Calculated properties

According to r2SCAN+rVV10, (NH4)2B4O7·H2O in C2 (window: 50 400) (remark: with a line 90% as strong at 216 cm⁻¹) has a frequency of the strongest IR mode between 50 and 400 cm⁻¹ of 209 1/cm.